Computed values

Within r2SCAN, with independent particles, tetragonal Sr2Nb5O9 in P4/mmm is found to have a k (film, λ = 365 nm) of 1.27 and a Re(ñ) of the film at 365 nm of 1.99.
Within r2SCAN, with independent particles, TiW2Re in Pmma is found to have a k (film, λ = 365 nm) of 2.93 and a Re(ñ) of the film at 365 nm of 3.66.
YGaGe in Cmcm was studied in r2SCAN, with independent particles, where its k (film, λ = 365 nm) equals 3.26 and its Re(ñ) of the film at 365 nm equals 2.33.
rhombohedral NiPdRh2O6 in R3 was studied in r2SCAN+U with the gap of HSE06, with independent particles, where its k (film, λ = 365 nm) equals 1.80 and its Re(ñ) of the film at 365 nm equals 3.19.
orthorhombic NiSi3P4 in Pmn2_1 was studied in r2SCAN with the gap of HSE06, with independent particles, where its k (film, λ = 365 nm) equals 2.67 and its Re(ñ) of the film at 365 nm equals 3.71.
Within r2SCAN+rVV10, with independent particles, monoclinic Ta3W4GeSi13 in C2 is found to have a k (film, λ = 365 nm) of 2.64 and a Re(ñ) of the film at 365 nm of 4.36.
rhombohedral TiW3 in R-3m was studied in r2SCAN, with independent particles, where its k (film, λ = 365 nm) equals 2.87 and its Re(ñ) of the film at 365 nm equals 3.08.
hexagonal ScIr3B in P6_3/mmc was studied in r2SCAN, with independent particles, where its k (film, λ = 365 nm) equals 2.75 and its Re(ñ) of the film at 365 nm equals 2.37.
Within r2SCAN, with independent particles, orthorhombic LaRu2RhB2 in Cmmm is found to have a k (film, λ = 365 nm) of 2.85 and a Re(ñ) of the film at 365 nm of 3.00.
Within r2SCAN, with independent particles, orthorhombic Ta2MoSi6 in C222 is found to have a k (film, λ = 365 nm) of 2.56 and a Re(ñ) of the film at 365 nm of 3.98.
InSn3Sb in Cc was studied in r2SCAN, with independent particles, where its k (film, λ = 365 nm) equals 2.96 and its Re(ñ) of the film at 365 nm equals 3.28.
Within r2SCAN+U, with independent particles, orthorhombic CuPd3O4 in Cmmm is found to have a k (film, λ = 365 nm) of 1.69 and a Re(ñ) of the film at 365 nm of 2.30.
Within r2SCAN with the gap of HSE06, with independent particles, half-Heusler ZrPtSn is found to have a k (film, λ = 365 nm) of 3.41 and a Re(ñ) of the film at 365 nm of 3.64.
Within r2SCAN, with independent particles, monoclinic Ta2W3Si10 in C2/m is found to have a k (film, λ = 365 nm) of 2.28 and a Re(ñ) of the film at 365 nm of 4.11.
Within r2SCAN with the gap of HSE06, with independent particles, monoclinic HfO2 is found to have a k (film, λ = 365 nm) of 0.00 and a Re(ñ) of the film at 365 nm of 2.15.
hexagonal PdTe was studied in r2SCAN, with independent particles, where its k (film, λ = 365 nm) equals 1.44 and its Re(ñ) of the film at 365 nm equals 1.73.
Pb4Cu2Se5 in C2/m was studied in r2SCAN with the gap of HSE06, with independent particles, where its k (film, λ = 365 nm) equals 3.07 and its Re(ñ) of the film at 365 nm equals 3.78.